With DFT-r2SCAN, we obtain for Y₂Pt₃Al (#194) an Y 4d PDOS at EF (states/eV/Y atom) of 0.51, a Pt 5d PDOS at EF (states/eV/Pt atom) of 0.20 and an Al 3p PDOS at EF (states/eV/Al atom) of 0.63.

Calculations on Pd₂AuIn (#225) with DFT-r2SCAN yield a V/N of 16.7 A^3/atom.

Calculations on Ba₂Pd₂Au (#12) with DFT-r2SCAN yield a lightness in the CIE L*a*b* color space of 69, a CIELAB a* (+ red, − green) of 1, a CIELAB b* (+ yellow, − blue) of -2 and a C* of 2.

With DFT-r2SCAN, we obtain for LiCmCu₂P₂ (#164) a V/N of 15.3 A^3/atom.

Calculations on Cs₂Cu₂P₆O₁₈·8H₂O (#2) with r2SCAN+U yield a dNN(H–O) of 0.97 Å, a dNN(P–O) of 1.48 Å, a dNN(Cu–O) of 1.96 Å and a dNN(Cs–O) of 3.07 Å.

Calculations on BaCaGaF₇ (#13) with DFT-r2SCAN yield a stiffness coefficient c44 of 22.7 GPa, a stiffness coefficient c55 of 22.9 GPa, a stiffness coefficient c66 of 37.8 GPa, a stiffness coefficient c15 of -4.5 GPa, a stiffness coefficient c25 of 6.1 GPa and a stiffness coefficient c35 of -3.7 GPa.

With r2SCAN+rVV10, we obtain for Cs₂VSeS₂ (#12) a magnetization M of 0.00 Bohr magnetons per atom.

With DFT-r2SCAN, we obtain for KNbO(P₂O₇) (#14) an occupation n_2p per O atom of 5.0 and a centroid of the occupied O 2p PDOS (E_VBM = 0) of -2.44 eV.